Simulation summary

We ran DFT (PBE) on Ca3BeF8 (Cmmm) and found that its theoretical energy gap is 5.4 eV.
We ran vdW-DF2 on Au5Cu3Sn8 (P2/m) (+2% uniaxial strain along [001], other dimensions held) and found that its theoretical energy gap is 0.0 eV.
When a sheet of MoSSe is calculated with PBE0@PBE, the theoretical energy gap is 2.9 eV.
We ran DFT (LDA) on LaCeB8C4 (I4/mmm) and found that its theoretical energy gap is 0.0 eV.
When Ti2CN (R-3m) (-3% biaxial strain in the (0001) plane) is calculated with DFT (PBE), the theoretical energy gap is 0.0 eV.
We ran DFT (r2SCAN) on Hf2SnGeO8 (P2/m) and found that its theoretical energy gap is 2.6 eV.
We ran HSE06@PBE on GaAlN2 (P3m1) (-1.5% biaxial strain in the (0001) plane) and found that its theoretical energy gap is 3.8 eV.
We ran PBE0@PBE on NaLaHf2O6 (P4/mmm) (at 3 GPa) and found that its theoretical energy gap is 6.1 eV.